| Compound | Space group | Case | Functional | Surface formation energy [J/m2] |
|---|---|---|---|---|
| Al4Ni2NbTa | Cm | (010) face, film thickness 7.5 Å | r2SCAN+rVV10 | 2.16 |
| NiAl4 | I4/mmm | (110) surface, 7.8 Å film | DFT (r2SCAN) | 1.43 |